Within GGA-PBEsol, Ga6P3NSb2 (Cm, #8) is found to have a bulk modulus of 74 GPa. Within PET-OMAD-S (machine-learned potential), NbTi2C2 (R-3m, #166) (remark: doubtful: the cell is unstable against strain in DFT) is found to have a bulk modulus of 172 GPa.